{"formula": "intermetallic AgAuSn", "sg": "F-43m", "case": "(110) surface, 11.3 Å thick", "xc": "DFT-HSE06", "work function Φ [eV]": 4.4}
{"formula": "hafnium zirconium selenide (Hf2ZrSe6)", "case": "neutral vacancy on the Se sublattice (next to 3 Hf) in a sheet, 27-atom host supercell", "xc": "DFT-PBEsol", "remark": "doubtful", "work function Φ [eV]": 4.9}
{"formula": "In3SbTe2", "sg": "P-3m1", "case": "(10-10) surface, 11.2 Å thick", "xc": "DFT-r2SCAN", "work function Φ [eV]": 4.5}
{"formula": "intermetallic Fe3Pt", "case": "(100) thin film, roughly 7 Å in thickness, outermost Fe sites occupied by Mn", "xc": "DFT-HSE06", "work function Φ [eV]": 3.9}